First-principles data

When In3AgSm2 in P3m1 is calculated with PBEsol with Hubbard-I f levels, the computed Hubbard-I band gap, where it vanishes or is determined by a 4f level is 0.0 eV.